Calculations on the recoil ejection of O from the surface of Si0.5Ge0.5(100)-(2×1) with one H on each dimer atom, then O added at 6.5 per nm² (kick along the outward normal to the O atom, which has 2 O-Si bonds to the surface and lies 1.21 Å below the highest atom, 1.22 nm² cell at 0 K, one trajectory after a recoil of 12.02 eV) with r2SCAN molecular dynamics yield an outward z-displacement of O at time 71.88 fs of 3.50 angstrom and an outward z-displacement of O at time 99.82 fs of 4.00 angstrom. Calculations on the recoil ejection of O from the surface of β-phase Ga2O3(010), clean and reconstructed (kick along the outward normal to the O atom, which has 3 O-Ga bonds to the surface and lies 1.53 Å below the highest atom, 1.37 nm² cell at 0 K, one trajectory after a recoil of 8.658 eV) with r2SCAN molecular dynamics yield an outward z-displacement of O at time 5.49 fs of 0.53 angstrom, an outward z-displacement of O at time 12.27 fs of 1.03 angstrom, an outward z-displacement of O at time 21.73 fs of 1.50 angstrom, an outward z-displacement of O at time 36.92 fs of 2.04 angstrom, an outward z-displacement of O at time 56.79 fs of 2.57 angstrom and an outward z-displacement of O at time 77.79 fs of 3.02 angstrom.